DFT results

SrBaO₂ (P4/mmm)
functional: r2SCAN
remark: doubtful: it includes the strain energy of another functional's geometry
energy relative to the composition-weighted average of BaO and SrO in their Fm3̄m forms: 60.81 meV atom⁻¹